## hmds⁻ + TiCl3 channel of dissociative electron attachment to gaseous TiCl3(hmds), hmds: bis(trimethylsilyl)amido
r2SCAN-D4//ωB97X-D3(BJ) results
remark: not checked against measurements
thermochemical threshold energy at 0 K: 1.33 eV

## V_O near the interface of orthorhombic Hf0.5Zr0.5O2 with its (100) face on amorphous SiO2, 5.0 Å into the amorphous SiO2 from interface 1, total charge 0, reaction: Si-Si + HF → Si-F + H-Si
r2SCAN + transition-state theory with a kT/h prefactor results
remark: one path at one site in one model; may include a change elsewhere in the stack; not checked against measurements
log10 of the zero-point-corrected forward rate per second (at 125 °C): -1.3
log10 of the zero-point-corrected forward rate per second (at 400 °C): 4.7
log10 of the zero-point-corrected reverse rate per second (at 125 °C): -24.6
log10 of the zero-point-corrected reverse rate per second (at 400 °C): -9.0

## polar Pca2₁ phase of ZrO2 with 12.5 cat.% La and compensating vacancies on 3.12% of O sites, coherent with the (001) plane of the polar phase at -2% biaxial strain, in its own most stable orientation, one SQS supercell (Zr28La4O62)
LDA results
remark: not checked against measurements; the best-oriented polar phase is strongly distorted
energy relative to the monoclinic film: -54.6 meV per formula unit

## reaction Cu(acac)2(g) + [Al(N(CH3)2)3]2(g) → Cu(s) + 2 Al(N(CH3)2)2(acac)(g) + 2 CH3NCH2(g) + H2(g), acac: acetylacetonate
r2SCAN+rVV10//rev-vdW-DF2 results
remark: this method missed its lab check, putting depositions too far uphill
electronic reaction energy: 0.35 eV
reaction free energy with each gas at 1 bar (200 °C): -2.42 eV
reaction free energy with each gas at 1 bar (300 °C): -2.92 eV
reaction free energy with each gas at 1 bar (400 °C): -3.41 eV

## 2H-AlN, pair made of Ca on the Al site and Ca on the Al site (CaAl–CaAl), charge -1, spin 1/2, about Cs symmetry, nucleus: Ca with 5 N at 2.17 to 2.81 Å, part of the defect, 2.27 Å from the atom with the most spin
DD-PBE0 on HSE06 geometries results
remark: the isotropic part lacks core polarization
isotropic ⁴³Ca hyperfine coupling a: -0.07 MHz
axial ⁴³Ca hyperfine coupling b (A∥ = a + 2b): -2.11 MHz

## perovskite BaTiO3 with 1 Ga substituting for Ti and 1 H interstitial per 8 formula units, lowest-energy configuration found, zero stress, space group P1, pseudocubic axes with a ≤ b ≤ c
LDA results
remark: the same calculation in r2SCAN+rVV10 missed its lab check; the cell is polar, so this may be a frozen ferroelectric's response
soft-mode frequency along a: 86 cm-1
soft-mode frequency along b: 162 cm-1
soft-mode frequency along c: 150 cm-1
soft-mode share of the ionic permittivity along a: 0.70
soft-mode share of the ionic permittivity along b: 0.17
soft-mode share of the ionic permittivity along c: 0.12

## RuCl4 adsorbate on RuSi(110) in the CsCl structure, terminated by both Ru and Si, carrying 4.1 preadsorbed I per nm², lateral cell area: 0.97 nm²
rev-vdW-DF2 results
remark: this method missed its lab check on clean surfaces; the layer rearranges into a higher form than its reference, and a lower one may exist; an adsorbed state may be short-lived
adsorption energy (negative if bound): -2.89 eV
change in adsorption energy from the clean surface (positive if weaker): 1.46 eV

## tetragonal rutile SnO2, pair made of Zn on the Sn site and N on the O site (ZnSn–NO), charge +2, spin 1/2, about C1 symmetry, nucleus: N with 2 O at 1.35 to 1.36 Å and 1 Zn at 2.17 Å, part of the defect and with the most spin
DD-PBE0 on HSE06 geometries results
isotropic ¹⁴N hyperfine coupling a: 38.2 MHz
axial ¹⁴N hyperfine coupling b (A∥ = a + 2b): 39.1 MHz
quadrupole coupling eQVzz/h of ¹⁴N: 5.06 MHz
net spin on the atom (in its Voronoi cell): 0.621 electrons

## h-BN, pair made of a vacancy on the B sublattice and C on the B site (VB–CB), at the measured lattice, charge -1, spin 1/2, about Cs symmetry, nucleus: N with 2 B at 1.39 Å, with the most spin
r2SCAN on HSE06 geometries results
quadrupole coupling eQVzz/h of ¹⁴N: -0.79 MHz
net spin on the atom (in its Voronoi cell): 0.455 electrons

## fluorinated monoclinic HfO2(001), with 7.6 bridging F per nm², then modified (added HF: 0.9 per nm²), recoil ejection of HfF3 from the surface, E_kick = 11.89 eV away from the surface along its normal, on HfF3 as a whole incl. bridging ligands, single run, 4 Hf-O and 2 F-Hf anchoring bonds, Hf 1.74 Å below the topmost atom, 1.06 nm² cell, 0 K, fragment tracked as kicked atoms with attached ligands, dissociated ones removed
r2SCAN molecular dynamics results
remark: may be off, as the trajectory didn't conserve energy well
kinetic energy of the departing fragment along the normal (at 218.21 fs): 0.46 eV
kinetic energy of the departing fragment along the normal (at 300.71 fs): 0.44 eV
kinetic energy of the departing fragment along the normal (at 419.23 fs): 0.23 eV

## polar Pca2₁ phase of HfO2 with 6.25 cat.% Sr and compensating vacancies on 3.12% of O sites, coherent with the (001) plane of the polar phase at -2% biaxial strain, in its own most stable orientation, one SQS supercell (Hf30Sr2O62)
LDA results
remark: not checked against measurements
shortest edge of the pseudocubic cell: 4.881 Å
middle edge of the pseudocubic cell: 5.102 Å
longest edge of the pseudocubic cell: 5.230 Å

## amorphous In-Zn oxide (In:Zn = 1:2), In atom (bonded to 5 O; 3.37 Å from the defect) at interstitial H (charge +1; as a hydroxyl; nearest metals Zn at 2.3 Å, Zn at 2.4 Å, Zn at 2.6 Å, Zn at 2.6 Å and Zn at 2.6 Å)
r2SCAN results
remark: such values missed their lab check, which had only other elements; a learned potential made the glass; the sign means little, as η is near 1
quadrupole coupling C_Q of ¹¹⁵In: -287 MHz
field-gradient asymmetry η: 0.91